First-principles data

Zn$_2$As$_2$O$_7$ in C2/m, biaxially strained by -1.2% in the (010) plane / PBE / lattice parameter a 6.695 Å / unit cell dimension b 8.734 Å / c-axis length 4.817 Å / crystal density 4.788 g/cm3 / ⟨d$_{NN}$⟩ 1.774 Å / shortest As nearest-neighbour distance 1.708 Å